Calculated properties

[rVV10] Pb₃Zn₂Se₅ in R3m, #160, +1% biaxial strain in the (0001) plane: energy relative to the unstrained structure = 1.219 meV per atom, ⟨σ∥⟩ (tension positive) = 0.681 GPa
[PBEsol] ordered Mg₀.₅Zn₀.₅O in P4/nmm, #129, +3% uniaxial strain along [100], other dimensions held: energy relative to the unstrained structure = 7.450 meV per atom, σ_uniaxial (tensile > 0) = 8.456 GPa
[r2SCAN] Cs₅AgCl₄ in I4/mmm, #139, -0.8% uniaxial strain along [001]: energy relative to the unstrained structure = 0.260 meV per atom, σ_uniaxial (tensile > 0) = -0.236 GPa
[rMS-RPBEl] AuCu I, -2% uniaxial strain along [100] (remark: doubtful): energy relative to the unstrained structure = 2.697 meV per atom